Simulation summary

Q: What does RPBE//rev-vdW-DF2 give for SiCl₂OCH₃(ads) → CH₃O(ads) + SiCl₂(ads) on ZrSi₂(021) (Si termination, axis order c < a < b)?
A: The activation barrier from the adsorbed reactant is 1.29 eV.

Task: estimate the PBE0-D3(BJ)/SMD//B3LYP-D4 with no outer waters result for the aqueous equilibrium [Ce(C3H2O4)(H2O)8]⁺ + C3H2O4²⁻ ⇌ [Ce(C3H2O4)2(H2O)4]⁻ + 4 H2O (ligand, in any protonation state: malonate) (remark: the same calculation in ωB97M-V/SMD missed its lab check; the method's mean absolute error on like measurements is 10.0 log units).
Answer: log10 of the binding constant at 25 °C 12.9

Q: What does B3LYP-D4/C-PCM give for the third transition state in the aqueous cleavage of the Si-Si bond of Si(NH2)3-SiH3 (a cluster model of silicon-rich nitride) by water (3 further explicit waters, in pure water, associative path; at this point: H transfer)?
A: The Si-Si distance (bond to the leaving group) is 4.103 Å and the magnitude of the imaginary frequency is 1034 cm-1.

Task: estimate the ωB97M-V/C-PCM//B3LYP-D4 result for the aqueous cleavage of the Si-N bond of Si(NHSiH3)F2-NHSiH3 (a cluster model of silicon nitride) by two HF (3 further explicit waters, etchant at 1 mol/L, its parts already together, associative path) (remark: this method missed its lab check).
Answer: Gibbs energy of the fifth transition state relative to the separated reactants (2 H transfers, 25 °C) -26.8 kJ/mol, Gibbs energy of the fifth intermediate relative to the separated reactants (adduct, 25 °C) -58.0 kJ/mol, Gibbs energy of the sixth transition state relative to the separated reactants (Si-N breaks, 25 °C) -13.4 kJ/mol and Gibbs energy of the product complex relative to the separated reactants (25 °C) -83.0 kJ/mol

Task: estimate the RPBE ΔSCF on r2SCAN+rVV10 geometries result for a Cl atom (bonded to Ir of the surface) of reacted WOCl4 (split into Cl3OW (on Ir and O) and Cl (on Ir)) on O-covered Ir(111) (0.25 ML, fcc sites, 2×2) (θ = 0.98 nm⁻²) (remark: not checked against measurements; other products may be lower).
Answer: core-level Cl 2p3/2 binding-energy shift (relative to Cl bonded to W in gaseous WOCl4, after adding the adsorbate-free surface's work function) -3.45 eV

Q: What does GGA-PBEsol give for the band of the antisymmetric C-H stretch of CH3 bonded to Si (2 modes per cell) at the reacting site after the step SiH3CH3(g) → SiH3* + CH3* (at the two atoms of one dimer (bare Si and bare Si)) on otherwise H-terminated Si(001)-2×1 (A_cell = 2.4 nm²) (remark: the product may have lower forms)?
A: The harmonic wavenumber (intensity-weighted mean) is 3045 cm-1.

Task: estimate the rev-vdW-DF2 result for the band of the Si-O stretch of O bonded to Mo and Si (mixed with the Mo-O stretch of O bonded to Mo and Si; one mode per cell) at the reacting site after the step O-MoCl4* + BEt3 → O-MoEtCl3* + BEt2Cl (earlier: MoCl5 binds at O-H and loses Cl as HCl) on α-cristobalite SiO2(101) with 4.9 single silanols per nm² (1.6 nm² cell) (remark: the product may have lower forms).
Answer: mean length of the stretching bonds 1.665 Å

Q: What does r2SCAN ΔSCF on r2SCAN+rVV10 geometries give for a Si atom (in SiH3; bonded to 3 H, and to 2 O of the surface) of the adsorbed product of the step O-H* + SiH3(NSi2H6) → O-SiH3* + disilazane on hydroxylated m-HfO₂(1̄11) slab with 2.3 singly coordinated and 2.3 bridge-bonded OH groups per nm² of surface (θ = 0.76 nm⁻²) (remark: not checked against measurements; the product may have lower forms)?
A: The core-level Si 2p3/2 binding-energy shift (relative to Si bonded to 3 H and N in gaseous SiH3(NSi2H6)) is -0.92 eV, the initial-state part of the Si 2p3/2 shift (relative to Si bonded to 3 H and N in gaseous SiH3(NSi2H6)) is 0.48 eV and the final-state (screening) part of the Si 2p3/2 shift (relative to Si bonded to 3 H and N in gaseous SiH3(NSi2H6)) is -1.40 eV.